First-principles data

Within r²SCAN, RbScSiO4 [P21/m] is found to have a nearest neighbours (Si–O) of 1.62 Å, a nearest neighbours (Sc–O) of 2.06 Å and a nearest neighbours (Rb–O) of 2.68 Å. the Ca-Au compound Ca7Au3 [P63mc] was studied in r²SCAN, where its nearest neighbours (Ca–Au) equals 2.98 Å. molybdenum manganese aluminum carbide (Mo4Mn2Al3C3) [C2/c] was studied in r²SCAN, where its nearest neighbours (Mo–C) equals 2.07 Å, its nearest neighbours (Mn–C) equals 2.08 Å and its nearest neighbours (Mn–Al) equals 2.75 Å. TaC2H6SeCl5 [Cmc21] was studied in r²SCAN+rVV10, where its nearest neighbours (C–H) equals 1.09 Å, its nearest neighbours (C–Se) equals 1.95 Å and its nearest neighbours (Ta–Cl) equals 2.30 Å. Within r²SCAN, the Ca-Y-Au compound CaY3Au4 [R-3m] is found to have a nearest neighbours (Y–Au) of 3.03 Å and a nearest neighbours (Ca–Au) of 3.13 Å. Within r²SCAN, the Zr-Mo compound ZrMo3 [P4/mmm] is found to have a nearest neighbours (Mo–Mo) of 2.74 Å and a nearest neighbours (Zr–Mo) of 2.87 Å. the Sr-Pd-Pt compound Sr3Pd7Pt2 [R-3m] was studied in r²SCAN, where its nearest neighbours (Pd–Pt) equals 2.68 Å, its nearest neighbours (Pd–Pd) equals 2.74 Å, its nearest neighbours (Sr–Pd) equals 3.15 Å and its nearest neighbours (Sr–Pt) equals 3.18 Å. nickel rhodium germanide (Ni12RhGe3) [P4/mmm] was studied in r²SCAN, where its nearest neighbours (Ni–Ge) equals 2.49 Å, its nearest neighbours (Ni–Ni) equals 2.50 Å and its nearest neighbours (Ni–Rh) equals 2.51 Å. YCo4P2 [P42/mnm] was studied in r²SCAN, where its nearest neighbours (Co–P) equals 2.30 Å and its nearest neighbours (Y–P) equals 2.80 Å. Within r²SCAN+rVV10, AmIF [P4/nmm] is found to have a nearest neighbours (Am–F) of 2.53 Å and a nearest neighbours (Am–I) of 3.33 Å. CaZn5 [Cmcm] was studied in r²SCAN, where its nearest neighbours (Zn–Zn) equals 2.50 Å and its nearest neighbours (Ca–Zn) equals 3.16 Å. Within r²SCAN, the Ni-Ag-Zn compound NiAgZn4 [C2/m] is found to have a nearest neighbours (Ni–Zn) of 2.46 Å and a nearest neighbours (Ag–Zn) of 2.67 Å. Within r²SCAN, the Sc-Pd-Ga-Al compound Sc2Pd2GaAl3 [Cm] is found to have a nearest neighbours (Pd–Al) of 2.50 Å, a nearest neighbours (Pd–Ga) of 2.56 Å and a nearest neighbours (Sc–Pd) of 2.74 Å. calcium rhodium germanide (CaRhGe) [P4/nmm] was studied in r²SCAN, where its nearest neighbours (Rh–Ge) equals 2.50 Å and its nearest neighbours (Ca–Rh) equals 3.06 Å. Within r²SCAN+rVV10, CuUSn2S5 [Cmc21] is found to have a nearest neighbours (Cu–S) of 2.28 Å, a nearest neighbours (Sn–S) of 2.60 Å and a nearest neighbours (U–S) of 2.61 Å. Within r²SCAN, Sc2Pd4GaSn [R-3m] is found to have a nearest neighbours (Pd–Ga) of 2.66 Å, a nearest neighbours (Sc–Pd) of 2.70 Å and a nearest neighbours (Pd–Sn) of 2.83 Å. SbTeAt [C2/m] was studied in r²SCAN+rVV10, where its nearest neighbours (Sb–Te) equals 2.84 Å and its nearest neighbours (Sb–At) equals 3.28 Å. sodium neptunium oxide (NaNp4O12) [P-1] was studied in r²SCAN+U, where its nearest neighbours (Np–O) equals 1.87 Å and its nearest neighbours (Na–O) equals 2.43 Å. potassium lanthanum scandium telluride (K3LaSc2Te6) [C2/m] was studied in r²SCAN+rVV10, where its nearest neighbours (Sc–Te) equals 2.97 Å, its nearest neighbours (La–Te) equals 3.19 Å and its nearest neighbours (K–Te) equals 3.37 Å. Within r²SCAN, La2Ru2Al2C [C2/m] is found to have a nearest neighbours (Ru–C) of 1.88 Å, a nearest neighbours (Ru–Al) of 2.49 Å and a nearest neighbours (La–C) of 2.82 Å. Within r²SCAN+rVV10, K2Cu2HgBr6 [C2/m] is found to have a nearest neighbours (Cu–Br) of 2.33 Å, a nearest neighbours (Hg–Br) of 2.78 Å and a nearest neighbours (K–Br) of 3.23 Å. Within r²SCAN+U, barium gallium chromium oxide (BaGa3Cr9O19) [P63mc] is found to have a nearest neighbours (Ga–O) of 1.84 Å, a nearest neighbours (Cr–O) of 1.91 Å and a nearest neighbours (Ba–O) of 2.81 Å. Within r²SCAN+rVV10, potassium thallium thorium telluride (KTl3Th2Te6) [C2/m] is found to have a nearest neighbours (Th–Te) of 2.97 Å, a nearest neighbours (Tl–Te) of 3.34 Å and a nearest neighbours (K–Te) of 3.39 Å. Within r²SCAN, the Nb-Ni-Al compound Nb3Ni6Al2 [Im-3m] is found to have a nearest neighbours (Ni–Al) of 2.36 Å and a nearest neighbours (Nb–Ni) of 2.68 Å.